DFT results

crystal, space group, case, method, remark, result
Ge₂N₄Si, "I4̄2d, No. 122", "neutral Si-on-Ge antisite defect (Si_Ge), 28-atom cell, chemical potentials of the pure elements", vdW-DF-C09, doubtful: it includes the strain energy of another functional's geometry, formation enthalpy -2.7 eV
yttrium aluminum nitride (YAlN₂), "P3m1, No. 156", "(112̄0)-oriented surface, 6.9 Å thick film", HSEsol, -, valence band maximum below the vacuum level 4.3 eV
Al2InGa3P6, Cm, -, r²SCAN+D3(BJ), doubtful: it includes the strain energy of another functional's geometry, mixing enthalpy with respect to Cm InGaP₂ and Cm AlGaP₂ -1.164 meV per atom
barium lead tin oxide (BaPbSn₂O₆), "Fm3̄m, No. 225", -, LAK, -, atomic volume 14 A^3/atom
ordered SnS₀.₂₅Se₁.₇₅, "Pm, No. 6", -, LDA, -, calculated maximum bandgap in the neighbourhood of the Fermi energy 0.552 eV; calculated ε(lowest unoccupied) − ε(highest occupied) 0.552 eV
I₂SSb₂Se, "Pmn2₁, No. 31", "neutral S monovacancy (V_S), 24 atoms/cell", PBE+D3(BJ), -, mean outward displacement of first-shell atoms from the defect site -0.166 Å; maximum host-atom displacement 0.479 Å
pyrite FeS₂(0 0 1) surface, "Pa3̄, No. 205", 10.6 Å thick film, PET-OMat-S (machine-learned potential), -, surface energy σ 1.0 J/m2
ordered Mg₀.₅Zn₀.₅O, "C2/m, No. 12", -, PET-OMAD-S (machine-learned potential), -, atomic volume 10 A^3/atom
zincblende CdSe, -, "In substituting for Cd (In_Cd), site fraction 1/16", GGA-PBE, "doubtful: the moment doesn't fit the electron count, so bands are partly filled on this k-mesh", net spin magnetization integrated over the cell 0.504 Bohr magnetons; highest spin magnetic moment among all atomic sites 0.121 Bohr magnetons
Al₃BSb₄, "P4̄3m, No. 215", -, MACE-MPA-0 (machine-learned potential), -, atomic volume 27 A^3/atom
ordered Zr₀.₅Ti₀.₅O₂(1 0 0) surface, "C2/m, No. 12", 15.2 Å thick film, GGA-PBEsol, -, average nearest-neighbor distance ⟨dNN⟩ 1.963 Å; film thickness t from the outermost nuclear positions 14.09 Å; minimum interatomic distance 1.902 Å
strontium calcium fluoride (Sr₂CaF₆), "P3̄m1, No. 164", -, PET-MAD-S 1.6+D3(BJ) (machine-learned potential), -, lowest optical phonon frequency at Γ (imaginary shown as negative) 82.70 cm^-1